Simulation summary

Formula & Symmetry & Method & Remark & Energy of H2O's fragments side by side in r2SCAN [eV] \\
\hline
W7ReSi4 (001) & P4/mmm & DFT (r2SCAN) & on the second side of (001), next to Si & -2.30 \\
NaGaSi (001) & P4/nmm & DFT (r2SCAN) & on (001), O next to Na, H to Si & -0.45 \\